Computed values

At the GGA-PBEsol level, N3TiVZr (space group P3m1) (strained +1.5% in shear between [11-20] and [0001]) shows a theoretical E_g of 0.00 eV.
According to PET-OMAD-S (machine-learned potential), Hf3N4Ti (space group Pm-3m) (biaxially strained by +3% in the (001) plane) has a mean atomic volume of 11.5 Å³ per atom.
According to PBE+D3(BJ), BiCl3I3Sb (space group P3) has a lowest optical phonon frequency at Γ (imaginary shown as negative) of 39.44 cm-1, an average high-frequency dielectric constant of 5.547, a long-wavelength refractive index n_∞ averaged over polarisation directions of 2.355 and a birefringence (n_e − n_o) of -0.426.
Experimentally, ZnS (F-43m) has a band gap of 3.68 eV (zincblende, 300 K). According to GW (G0W0@PBE), zinc-blende ZnS (space group F-43m) has a theoretical minimum direct energy gap of 3.361 eV.